## Sr6YGa(BO3)6 (R-3), electrons
r2SCAN+SOC results
Seebeck coefficient at 300 K (doping 1e+18 per cm³): -414 μV/K
Seebeck coefficient at 300 K (doping 1e+19 per cm³): -222 μV/K
Seebeck coefficient at 300 K (doping 1e+20 per cm³): -74 μV/K

## Mo3WTe2Se6 (P3m1, No. 156), at 600 K
r2SCAN+rVV10 results
lattice thermal conductivity (a): 20 W/(m K)
lattice thermal conductivity (b): 20 W/(m K)
lattice thermal conductivity (c): 0.63 W/(m K)

## NaH (Fm-3m), at 300 K
r²SCAN results
median free path (heat carriers): 28 nm
median speed (heat carriers): 3.0 km/s
median lifetime (heat carriers): 8.4 ps

## NbSmO4 (C2/c, No. 15), n-type carriers
HSE06 results
Seebeck coefficient at 900 K (doping 1e+18 per cm³): -781 μV/K
Seebeck coefficient at 900 K (doping 1e+19 per cm³): -583 μV/K
Seebeck coefficient at 900 K (doping 1e+20 per cm³): -386 μV/K
Seebeck coefficient at 900 K (doping 1e+21 per cm³): -196 μV/K

## BaZnOTe (P63mc)
r2SCAN+rVV10 and r2SCAN results
strongest infrared line: 273 cm-1
strongest infrared line's intensity: 863 km/mol
total infrared intensity: 1717 km/mol
highest polar longitudinal frequency: 578 cm-1

## MgH2Se2O6 (P21/c, No. 14), at 300 K
r²SCAN results
median free path (heat carriers): 24 nm
median speed (heat carriers): 2.6 km/s
median lifetime (heat carriers): 8.4 ps

## MoW2Se4S2 (P3m1, No. 156)
r²SCAN results
powder d: 13.9 pm/V
largest d with pump and harmonic polarised alike: 20.4 pm/V
Miller ratio: 0.013 pm/V

## Ba2GeSe4 (Ama2, No. 40), at 600 K
r2SCAN+rVV10 results
frequency below which heat is carried in 100 nm grains (50%): 31 cm-1
frequency below which heat is carried in 100 nm grains (90%): 110 cm-1